First-principles data

compound  space group  system  lab value  theory  remark  result
monoclinic Tb2O3  C2/c, no. 15  -  Tb2O3 (Ia-3): formation enthalpy -436.8 kcal/mol (298 K, combustion calorimetry)  DFT-r2SCAN  -  formation energy per atom -3.8 eV atom⁻¹
Er3NiAl3Ge2  P-62m  -  -  DFT-r2SCAN  -  volumetric mass density 7.79 g/cm³; formation energy ΔEcp relative to the most competing phases -33 meV atom⁻¹; electronic density of states at the Fermi level N(EF) 0.42 per eV per atom
orthorhombic MgNb2O4  Pnnm, no. 58  no spin  -  DFT-r2SCAN  -  calculated Eg 1.6 eV
Fe3(PO4)(OH)6·3H2O  C2/m  -  -  r²SCAN+U+rVV10, by a search for non-collinear orders  -  net magnetic moment (non-collinear calculation) 0.00 μB per formula unit
rhombohedral Mg2MnSnO6  R-3, no. 148  -  -  r²SCAN+U+rVV10  -  formation energy per atom -2.4 eV atom⁻¹
orthorhombic NiPd2F6  Pbcn, no. 60  -  -  r²SCAN+U  -  cell volume per atom 13 Å3/atom
orthorhombic CsGeI3  P2_12_12_1, no. 19  -  -  DFT-r2SCAN  -  net magnetization 0.0 μB/atom
hexagonal Tl2S  P6_3/mmc, no. 194  -  -  r²SCAN+rVV10  -  ΔE_vac across an isolated layer 0.00 eV
orthorhombic NbVS4  Pmma, no. 51  -  -  r²SCAN+rVV10  -  volumetric mass density 4.04 g/cm³; formation energy ΔEcp relative to the most competing phases 38 meV atom⁻¹; E_coh per atom 5.13 eV atom⁻¹
tetragonal Ti2Pd2In  P4/mbm, no. 127  -  -  DFT-r2SCAN  -  shear modulus 41 GPa; Young modulus 114 GPa
monoclinic Fe3GaO6  Cm, no. 8  -  -  r²SCAN+U  -  calculated Eg^dir 2.39 eV
monoclinic CuMgNiO3  Cm, no. 8  -  -  r²SCAN+U  -  bulk modulus B0 174 GPa
monoclinic Cs4MnFe3O8  C2, no. 5  -  -  DFT-HSE06  -  highest magnetic moment on any atom 3.72 μ_B; spontaneous magnetization 0.00 T; E(lowest non-FM order) − E(FM) -250 meV per magnetic atom
tetragonal LiTmO2  I4_1/amd, no. 141  -  -  DFT-r2SCAN  -  cell volume per atom 12 Å3/atom
monoclinic CaNiScO4  C2/c, no. 15  -  -  r²SCAN+U  -  cell volume per atom 13 Å3/atom
hexagonal BaCaSi  P-62m, no. 189  -  -  DFT-r2SCAN  -  net magnetization 0.0 μB/atom
tetragonal Cr3SnN  P-4m2, no. 115  -  -  DFT-r2SCAN  the magnetic order is undecided  highest magnetic moment on any atom 2.69 μ_B; spontaneous magnetization 0.00 T; abs(P(EF)) 0.00 %; E(lowest non-FM order) − E(FM) -129 meV per magnetic atom
orthorhombic Sr2Ge2Si  Cmmm, no. 65  -  -  DFT-r2SCAN  -  net magnetization 0.0 μB/atom
orthorhombic FeMoF7  Imma, no. 74  -  -  r²SCAN+U  -  shear modulus 19 GPa; Young modulus 46 GPa
cubic Cs2MgFe(CN)6  Fm-3m, no. 225  -  -  DFT-r2SCAN  -  volumetric mass density 2.98 g/cm³; E_coh per atom 5.55 eV atom⁻¹
trigonal GaMo3Se3  P-3, no. 147  -  -  r²SCAN+rVV10  -  cell volume per atom 21 Å3/atom
tetragonal Mg2HgCdTe4  I-4, no. 82  -  -  r²SCAN+rVV10  -  volumetric mass density 5.32 g/cm³; formation energy ΔEcp relative to the most competing phases 10 meV atom⁻¹; E_coh per atom 2.64 eV atom⁻¹
orthorhombic BaVF4  Cmc2_1, no. 36  -  -  a switching path (energies and Berry phases in r²SCAN+U)  -  ideal switching field 41.1 MV/cm
CaCoN  P42/mmc  -  -  DFT-r2SCAN  -  highest magnetic moment on any atom 1.40 μ_B; spontaneous magnetization 0.00 T; E(lowest non-FM order) − E(FM) -241 meV per magnetic atom